Simulation summary

GaAl4N5 in R3m by r2SCAN+rVV10 -> atomic volume 11 Å3/atom
W₃TeSe₅ in Cmc2₁ by r2SCAN+rVV10 -> atomic volume 22 Å3/atom
MgTi4VC4N2 in P-3m1 by r²SCAN -> atomic volume 10 Å3/atom
V₂Ge₂N in P6₃/mmc by r²SCAN -> atomic volume 13 Å3/atom
Gd₂Zr₂O₇ in Ama2 by r²SCAN -> atomic volume 13 Å3/atom
BeAl2Si34C36 in Cm by r²SCAN -> atomic volume 10 Å3/atom
YZr₃N₄ in P6₃mc by r²SCAN -> atomic volume 13 Å3/atom
RbKNb2Te4 in P-3m1 by r2SCAN+rVV10 -> atomic volume 28 Å3/atom